DFT results

Within r²SCAN on r²SCAN+rVV10 geometries, a surface Mg atom (bonded to 5 O, and to Cl of the adsorbate; 0.1 Å above the adsorbate-free surface's top heavy atom; one of 4 alike) beside intact adsorbed ZrCl4 on bare MgO(100) (coverage 0.71 per nm²) (remark: a bond of the surface opens) is found to have a Bader charge of Mg (ground state) of 1.68 e and a Bader charge of Mg (with the core hole, counting its charge) of 2.26 e.